Simulation summary

Task: estimate the r2SCAN on r2SCAN+rVV10 geometries result for a C atom (in C7H9O2Si; bonded to 2 C and Si) of the adsorbed product of the step O-SiPh(OMe)2* + H2O → O-SiPh(OH)(OMe)* + MeOH (earlier: SiPh(OMe)3 binds at O-H and loses OMe as MeOH) on am-SiO₂ with a surface OH concentration of 4.1 per nm² (surface coverage 0.69 nm⁻²) (remark: one small patch, and a learned potential made the glass; the surface is metastable, as it has a lower form; the product may have lower forms).
Answer: Bader charge of C (ground state) -0.64 e, Bader charge of C (with the core hole, counting its charge) -1.54 e and adsorbate's gain of Bader electrons with the core hole (which overstates the charge transfer) 0.08

Task: estimate the r2SCAN on r2SCAN+rVV10 geometries result for a C atom (bonded to 3 H and N; one of 4 alike) of intact adsorbed SiMe2(NMe2)2 on pristine Ru(0001) (surface coverage 0.99 nm⁻²).
Answer: Bader charge of C (ground state) 0.27 e, Bader charge of C (with the core hole, counting its charge) -0.81 e, adsorbate's gain of Bader electrons with the core hole (which overstates the charge transfer) 0.49 and range of the initial-state C 1s shifts over the like atoms (highest less lowest) 0.08 eV

Task: estimate the r2SCAN on r2SCAN+rVV10 geometries result for a C atom (in C2H5; bonded to 2 H and C, and to Si of the surface) of reacted AlEt3 (split into C4H10Al (on Si) and C2H5 (on Si)) on bare Si(100), with buckled dimers (p(2×2)) (coverage 0.85 per nm²) (remark: other products may be lower).
Answer: Bader charge of C (ground state) -0.65 e, Bader charge of C (with the core hole, counting its charge) -1.36 e and adsorbate's gain of Bader electrons with the core hole (which overstates the charge transfer) 0.28

Task: estimate the r2SCAN on r2SCAN+rVV10 geometries result for a C atom (bonded to 3 H and C; one of 3 alike) of intact adsorbed tBuCOOH on am-HfO₂ with a surface OH concentration of 6.7 per nm² (surface coverage 0.84 nm⁻²) (remark: one small patch, and a learned potential made the glass; at best metastable, as a reacted form is lower).
Answer: Bader charge of C (ground state) -0.02 e, Bader charge of C (with the core hole, counting its charge) -1.10 e, adsorbate's gain of Bader electrons with the core hole (which overstates the charge transfer) 0.09 and range of the initial-state C 1s shifts over the like atoms (highest less lowest) 0.23 eV